When P interface diffusion at the Rh(111) ∥ α-quartz SiO$_{2}$(0001) CSL interface (O-terminated) (matched at 13:4 surface cells, rotated by 13.9°, SiO2 strained by -1.5% and -1.5%) is calculated with DFT (r2SCAN) (remark: this method missed its lab check; an idealized interface; metastable, as the host can rebuild around the defect), the ΔE for moving the solute from its most stable bulk Rh site to the segregation site (negative = downhill) is -1.74 eV.
We ran DFT (PBEsol) on grain boundary diffusion of Ar along the Σ5 (210)[001] symmetric tilt grain boundary in fcc Rh (remark: the same calculation in r2SCAN missed its lab check) and found that its ΔE for moving the solute from its most stable bulk Rh site to the segregation site (negative = downhill) is -2.09 eV.
When O diffusion along the coincidence interface of Rh(111) with N-terminated wurtzite AlN(000-1) (matched at 4:3 surface cells, rotated by 30°, AlN strained by -0.1% and -0.1%) is calculated with DFT (PBEsol) (remark: the same calculation in r2SCAN missed its lab check; an idealized interface; metastable, as the host can rebuild around the defect), the ΔE for moving the solute from its most stable bulk Rh site to the segregation site (negative = downhill) is -1.37 eV.
We ran DFT (PBEsol) on C diffusion along the coincidence interface of Rh(111) with Ti(0001) (matched at 16:13 surface cells, rotated by 13.9°, Ti strained by 1.6% and 1.6%) (remark: the same calculation in r2SCAN missed its lab check; an idealized interface; metastable, as the host can rebuild around the defect; the defect probably lies lower away from the interface) and found that its ΔE for moving the solute from its most stable bulk Rh site to the segregation site (negative = downhill) is -0.62 eV.
We ran DFT (PBEsol) on chlorine diffusion along the coincidence-site-lattice interface between rhodium (111) and titanium-terminated TiN(111) (matched at 16:13 surface cells, rotated by 13.9°, TiN strained by -0.4% and -0.4%) (remark: the same calculation in r2SCAN missed its lab check; an idealized interface) and found that its ΔE for moving the solute from its most stable bulk Rh site to the segregation site (negative = downhill) is -0.91 eV.
We ran DFT (r2SCAN) on P diffusion along the coincidence interface of Rh(111) with Si-terminated 3C-SiC(111) (matched at 4:3 surface cells, rotated by 30°, SiC strained by 0.7% and 0.7%) (remark: this method missed its lab check; an idealized interface) and found that its ΔE for moving the solute from its most stable bulk Rh site to the segregation site (negative = downhill) is -0.68 eV.